Computed values

## zinc-blende gallium antimonide, Ga–Ga complex (Ga$_\text{Sb}$–Ga$_\text{Sb}$), lowest-energy structure taken separately for each charge
r²SCAN results
remark: the pair may not be bound; not checked against measurements
minimum principal component of the elastic dipole tensor, charge state -3, Fermi level at the valence band maximum (positive for expansion): -9.8 eV
P$_{2}$ (principal elastic dipole components ordered P$_{1}$ ≤ P$_{2}$ ≤ P$_{3}$, positive = expansive), q = -3, E$_{F}$ = E$_{VBM}$: -3.9 eV
largest elastic dipole eigenvalue at charge -3, Fermi energy at the valence-band maximum (positive if the lattice expands): -3.2 eV

## Cl_i defect in amorphous In-Ga-Zn oxide, cation ratio In:Ga:Zn = 3:1:1, site where the -1 charge state is a chloride anion, Cl coordinated to one Ga at 2.47 Å and two In at 2.68 and 2.92 Å, E$_{F}$ at the conduction band edge, with respect to 1/2 Cl$_{2}$
HISS results
remark: a learned potential made the glass; not checked against measurements; one site in one model
ΔE$_{f}$ (charge -1): -0.20 eV

## WO$_{3}$ with an amorphous structure, one N2 molecule
r2SCAN on r2SCAN+rVV10 geometries results
remark: not checked against measurements; a learned potential made the glass; its cells are open ones, with large voids; in some cells counted from a lower form of the glass
incorporation energy at the lowest-energy site (relative to the isolated gas species, negative if bound, median of 3 supercells): -0.11 eV

## zinc blende Al$_{0.75}$Sc$_{0.25}$N co-doped with 4.17% Ca and 4.17% Si on the cation sites, zero external stress, random alloy modelled by one Al$_{32}$Sc$_{12}$Si$_{2}$Ca$_{2}$N$_{48}$ SQS
r2SCAN+rVV10 results
remark: not checked against measurements
a-axis lattice constant: 4.516 Å

## decomposition of adsorbed CH$_{3}$CH$_{2}$CH$_{2}$C to adsorbed CH$_{3}$CH$_{2}$CHC and adsorbed H on silicon-terminated HfSi(210) (indexed with b < c < a)
harmonic transition-state theory on RPBE//rev-vdW-DF2 results
log10 k$_{fwd}$ (s⁻¹) at 200 °C: 7.6
log10 k$_{fwd}$ (s⁻¹) at 300 °C: 8.5
log10 k$_{fwd}$ (s⁻¹) at 400 °C: 9.2
log10 of the reverse rate constant in s⁻¹ at 300 °C, per site at unit coverages: 10.3

## wurtzite AlN (P63mc), Zn on Al's site, charge +1, spin 1, about Cs symmetry, nucleus: Al with 4 N at 1.87 to 1.91 Å, 1.91 Å from the atom with the most spin, mean of 3 alike
HSE results
remark: the isotropic part lacks core polarization
²⁷Al Fermi contact coupling A$_{iso}$: -11.6 MHz
²⁷Al dipolar hyperfine coupling b (A$_{∥}$ = a$_{iso}$ + 2b): 0.60 MHz

## SnO$_{2}$ with an amorphous structure, reaction Sn-O + CH3OH → Sn-OCH3 + H-O of one molecule with one Sn-O bond, for one representative 2.11 Å Sn–O bond, attacked Sn coordinated by 6 O, leaving O by 3 Sn, at 104° and 104° to the breaking bond
PBE0-D3(BJ) on r2SCAN+rVV10 geometries results
remark: a learned potential made the glass
theoretical supercell bandgap at the Γ point prior to insertion of the molecule: 3.02 eV

## oxygen vacancy near the interface between a HfO$_{2}$/SiO$_{2}$ stack and Si$_{0.75}$Ge$_{0.25}$(001) strained to the silicon lattice, 2.6 Å into the amorphous SiO2 from interface 1, the upper (001) face of Si0.75Ge0.25 against SiO2, total charge 0, reaction: among the atoms of Si-Si + HF, a step that breaks F-H and forms Hf-O, O-Hf, Si-H and Si-F
HISS + transition-state theory with a kT/h prefactor results
remark: one path at one site in one model; a more direct path may be much lower; not checked against measurements
log10 of the backward rate constant in s⁻¹, including ZPE correction, at 125 °C: -47.8
log10 of the backward rate constant in s⁻¹, including ZPE correction, at 400 °C: -22.8